{"compound": "a-InGaZnO₄", "system": "O atom (bonded to 1 In, 2 Ga and 1 Zn; 2.61 Å from the defect) at interstitial H (charge -1; as H on metal; nearest metals Zn at 1.7 Å, In at 1.9 Å, Zn at 2.4 Å, In at 3.1 Å and Ga at 3.5 Å)", "method": "r2SCAN", "remark": "such values missed their lab check; a learned potential made the glass; usually not the lowest form at this charge; the sign means little, as η is near 1", "NQCC C_Q for ¹⁷O [MHz]": -2.44, "electric field gradient asymmetry parameter": 0.99}